Compound, Space group, Case, Functional, Remark, Electron effective mass [m_e]
RbKH2S2O6, No. 2, 2/2 SL, DFT-PBEsol, -, 1.41
Ga2AlInPAs3, No. 6, 1/1 SL, TASK, doubtful, 0.17
ZrSnO4, No. 65, 1/1 SL, DFT-PBEsol, -, 0.36
Rb2SrCaAsP, No. 6, 2/2 SL, DFT-r2SCAN, -, 0.27